Q: What does HSE06 hybrid DFT give for Li4Mg2Cd2BiSb3 (space group Fmm2) (remark: doubtful: it includes the strain energy of another functional's geometry)?
A: The energy of mixing ΔE_mix (reference states: Li2MgCdBi2 and Li2MgCdSb2, both in space group P-4m2) is 0.890 meV/atom.